First-principles data

SrAl2SnO6 [I-42m] was studied in SevenNet-0 (machine-learned potential), where its wavenumber of the lowest-lying optical phonon at the Brillouin zone centre (negative if imaginary) equals -205.3 cm-1.
Within HSE06@PBE, cubic rubidium platinum chloride (Rb2PtCl6) [No. 225] (cell parameters taken from K2PtCl6) is found to have a calculated bandgap energy of 3.13 eV.
Within PBE+D3(BJ), monoclinic hafnium zirconium selenide (HfZrSe4) [No. 12] ((100) in-plane biaxial strain of +1.5%, no out-of-plane cell relaxation) is found to have an E(ε) − E(0) of 4.616 meV atom⁻¹ and a half-trace of the in-plane stress tensor (compression negative) of 1.967 GPa.
Within PBE, monoclinic Sn2ZrSiO8 [No. 12] is found to have an average volume per atom of 11.4 Å³ per atom.